Simulation summary

r2SCAN gives ordered GaSb0.125As0.875(100) surface (F-43m) (outermost layer a half-occupied layer of Ga, subsurface SbAs3, from the bulk band edges) a CBM depth below vacuum of 4.14 eV.
HSE06 gives Sn3MnBa4O12(110) surface (Im-3m) (outermost layer a half-occupied layer of O, subsurface Ba2MnSnO2, from the bulk band edges) a CBM depth below vacuum of 4.32 eV.
r2SCAN with HSE06 band edges predicts that a C dopant on a N site (C(N)) in Ga2Ca3N4 (C2/c) (site 8f at 0.12 0.33 0.02) has a PL FWHM (300 K, electron capture, initial charge 0) of 0.48 eV.
HSE06 predicts that C2H7GdO8S(01-1) surface (P-1) (outermost layer H (out of HO), subsurface H (out of GdC2H2O2), O, O, H, H, H, GdC2HO2 (out of GdC2H2O2), O (out of HO) and O, from the bulk band edges) has a CBM depth below vacuum of 0.61 eV.